Compound & Space group & Case & Functional & Result & experimental value \\
\hline
Si$_{4}$Se$_{3}$ & Pmmn & - & r2SCAN & average volume per atom 25 Å^3/atom & - \\
Zr$_{2}$Be$_{2}$In (221) & P4/mbm & - & r2SCAN & γ$_{surf}$ 2.1 J/m² & - \\
La3SiN & Pnma & - & r2SCAN & magnetic moment per atom 0.1 μ_B/atom & - \\
Rb$_{2}$Hg$_{3}$Te$_{4}$ & Pbcn & - & r²SCAN+rVV10 & formation energy from the elements -0.6 eV/atom & - \\
W$_{2}$Si (010) & Fddd & - & r2SCAN & workfunction 4.2 eV & - \\
K$_{3}$Bi$_{2}$ (021) & C2/c & - & r²SCAN+rVV10 & γ$_{surf}$ 0.3 J/m² & - \\
InSbSe & Pm & - & DD-RSH-CAM with spin-orbit coupling & calculated VBM–CBM gap 1.4 eV & - \\
Ga$_{2}$Se$_{5}$ & C2/m & - & r²SCAN+rVV10 & mass density 5.10 g/cm³; E$_{hull}$ (compound itself excluded from the hull) 33 meV/atom; cohesive energy (E$_{coh}$) 3.26 eV/atom & - \\
Ta$_{2}$N (ditantalum nitride) & P$\bar{3}$m1 & - & r2SCAN & mass density 15.60 g/cm³; E$_{hull}$ (compound itself excluded from the hull) 121 meV/atom; cohesive energy (E$_{coh}$) 7.77 eV/atom; electronic density of states at the Fermi level N(E$_{F}$) 0.38 per eV per atom & Ta2N (P63/mmc): cohesive energy = 7.98 eV per atom (atomization enthalpy at 298 K, thermochemical cycle); Ta2N (hexagonal): density = 15.78 g/cm³ \\
La$_{2}$ZnO$_{4}$ & Pnma & - & r2SCAN & formation energy from the elements -3.1 eV/atom & - \\
NaB$_{6}$ (100) & Pm$\bar{3}$m & - & PBEsol & workfunction 2.8 eV & - \\
Na2ReBr6 & R-3 & - & r²SCAN+rVV10 & shear modulus of elasticity 9 GPa; E-modulus 22 GPa & - \\
CdBiAs (01$\bar{1}$1) & P3m1 & - & r²SCAN+rVV10 & γ$_{surf}$ 0.5 J/m² & - \\
ThFeCo$_{4}$Si$_{3}$ & P4/mmm & - & r2SCAN & maximum local magnetic moment 2.89 Bohr magnetons; saturation magnetization 0.00 T; magnitude of the spin polarization at the Fermi level 0.00 %; energy gain of the FM state over the most stable alternative spin configuration -11 meV per magnetic atom & - \\
VMo2C2 & R-3m & interstitial H & r2SCAN & interstitial hydrogen binding energy -0.09 eV; relaxation volume of one H interstitial 1.4 Å³; ΔM$_{tot}$ of the cell on adding one H atom 0.00 Bohr magnetons & - \\
Bi2Te3-type diindium tritelluride & - & - & rev-vdW-DF2 & mass density 6.61 g/cm³; E$_{hull}$ (compound itself excluded from the hull) 24 meV/atom; electronic density of states at the Fermi level N(E$_{F}$) 0.25 per eV per atom & In2Te3 (sphalerite, F-43m): density = 5.8 g/cm³ (high-temperature form) \\
Y$_{4}$N$_{2}$Te$_{2}$S & C2/m & - & r²SCAN+rVV10 & K$_{0}$ 68 GPa & - \\
cubic CaAuBi & - & - & r2SCAN & shear modulus of elasticity 27.4 GPa; E-modulus 71.1 GPa & - \\
Sn3Se4 & R-3m & (0001) surface & RPBE & energy of adsorption of CO (GGA-RPBE) -0.01 eV; energy of adsorption of COOH (GGA-RPBE) 0.49 eV; ΔE_CO* − ΔE_COOH* calculated with RPBE -0.50 eV & - \\
Hf$_{4}$GaN$_{2}$ (20$\bar{2}$1) & P6$_{3}$/mmc & - & r2SCAN & workfunction 3.8 eV & - \\
Ti$_{2}$Ni$_{3}$Zn (20$\bar{2}$3) & P6$_{3}$/mmc & - & r2SCAN & γ$_{surf}$ 2.1 J/m² & - \\
PbBi$_{4}$S$_{7}$ & Cm & - & r²SCAN+rVV10 & calculated VBM–CBM gap 1.2 eV & - \\
NiIn$_{24}$Si$_{11}$S$_{36}$ & P1 & - & HSE06 & calculated VBM–CBM gap 1.0 eV & - \\
Mg$_{2}$HgSe$_{3}$ & Cmc2$_{1}$ & - & an optimally tuned hybrid (PBE-based, with a spin-orbit correction) & min. direct gap minus E$_{g}$ (optimally tuned hybrid DFT) 0.00 eV & - \\